First-principles data

| crystal | symmetry | functional | remark | net magnetic moment μ [μ_B/atom] | experimental value |
|---|---|---|---|---|---|
| Ce2Co3Ga | P63/mmc | r²SCAN | - | 0.00 | - |
| Sm2Ni2I | #194 | r²SCAN | 4f moments left out; the magnetic order is undecided | 0.03 | - |
| indium bismuthide (InBi) | #129 | rev-vdW-DF2 | - | 0.00 | - |
| LiTi2Ta3N6 | #193 | r²SCAN | - | 0.00 | - |
| Cu3Ga4Se8 | C2 | r2SCAN+rVV10 | - | 0.00 | - |
| TlCa5Ge9O24 | #8 | HSE | - | 0.00 | - |
| RhPdAl2 | #166 | r²SCAN | - | 0.00 | - |
| Sc2GeSe4 | #166 | r2SCAN+rVV10 | - | 0.00 | - |
| LaV2N4 | #63 | r²SCAN | - | 0.00 | - |
| NaCl-type gadolinium nitride | - | r²SCAN | - | 3.50 | saturation moment per atom = 3.3 μB (0 K) |
| Li2MgAl4Te8 | #81 | r2SCAN+rVV10 | - | 0.00 | - |
| SrBeI4 | I41/amd | r2SCAN+rVV10 | - | 0.00 | - |
| ScMn2B4 | Immm | r²SCAN | - | 0.00 | - |
| Be7HgPo4Te4 | C2 | r²SCAN | - | 0.00 | - |
| NaTl4In5Se10 | #140 | r2SCAN+rVV10 | - | 0.00 | - |
| Pt5Ag | #59 | r²SCAN | the magnetic order is undecided | 0.14 | - |
| Hf2Ta4W2N9 | #38 | r²SCAN | - | 0.00 | - |
| CuV3O9 | #15 | r²SCAN | - | 0.00 | - |
| K3Cu3As2S6 | #155 | HSE | - | 0.00 | - |
| Th3Sb2Te | #71 | r²SCAN | - | 0.00 | - |
| Bi4Nb10WTcO36 | #2 | r²SCAN | the magnetic order is undecided | 0.06 | - |
| InP6N11 | C2/m | r2SCAN+rVV10 | - | 0.00 | - |
| HgTe | Pnnm | r2SCAN+rVV10 | - | 0.00 | - |
| aluminum sulfide (Al2S3) | #60 | GGA-PBEsol | - | 0.00 | - |
| Tl2WO4 | Pnma | r²SCAN | - | 0.00 | - |
| LaAgOTe | #129 | r2SCAN+rVV10 | - | 0.00 | - |
| TlCuO2 | #166 | r²SCAN | - | 0.00 | - |
| VOsIrZn | #166 | r²SCAN | - | 0.00 | - |
| CuHf4Se4S4 | #216 | r²SCAN | - | 0.00 | - |
| Zn5Re2N8 | #81 | HSE | - | 0.00 | - |
| TlAgCd2Se4 | #31 | r2SCAN+rVV10 | - | 0.00 | - |
| AgPd2GaSe4 | Pmmn | r²SCAN | - | 0.00 | - |